hybrid DFT (HSE06) gives oxygen-site nitrogen (NO) (2-fold site) in CaGa2As2O7 in #155 (1 in every 21 substituted) a substitutional energy of 4.77 eV.